Calculated properties

SiS2-type beryllium dichloride was studied in DFT (LDA), where its hole mass (harmonic mean over directions) equals 2.921 m_e.
Within DFT (r2SCAN), ordered Mg0.25Cd0.75S (space group R3m, #160) is found to have a hole mass (harmonic mean over directions) of 0.460 m_e.
Al6Se5S (space group P3m1, #156) was studied in r²SCAN+D3(BJ), where its hole mass (harmonic mean over directions) equals 0.530 m_e.
Within AK13, Cu2CdSiS4 (space group I-42m, #121) is found to have a hole mass (harmonic mean over directions) of 0.913 m_e and a median energy of the optical transitions of 6.314 eV.
C14H12O8S4 (space group P-1) was studied in DFT (LDA), where its hole mass (harmonic mean over directions) equals 2.154 m_e.
PbCd2Te3 (space group P3m1, #156) was studied in N12 (remark: doubtful), where its hole mass (harmonic mean over directions) equals 0.876 m_e.
Within DFT (r2SCAN), ordered AlP0.5Sb0.5 (space group I-42d, #122) (uniaxial strain ∥ [100]: -1.6%) is found to have a hole mass (harmonic mean over directions) of 0.426 m_e, an energy relative to the unstrained cell of 1.468 meV/atom and a uniaxial stress, positive in tension of -1.174 GPa.
Within rVV10, LuBiSi2O7 (space group C2) is found to have a hole mass (harmonic mean over directions) of 1.262 m_e.
SiSSe (space group P21/c, #14) (uniaxial strain ∥ [001]: +1%) was studied in rMS-RPBEl (remark: doubtful), where its hole mass (harmonic mean over directions) equals 2.252 m_e.
Rb2MgCdF6 (space group Fm-3m) (+2% biaxial strain in the (001) plane, other dimensions held) was studied in HLE16 (remark: doubtful), where its hole mass (harmonic mean over directions) equals 4.923 m_e.
Within DFT (r2SCAN), wurtzite magnesium telluride (space group P63mc, #186) is found to have a hole mass (harmonic mean over directions) of 0.507 m_e.
ordered Li4Sn0.5Si0.5O4 (space group Amm2, #38) was studied in mBJ (remark: doubtful), where its hole mass (harmonic mean over directions) equals 7.001 m_e.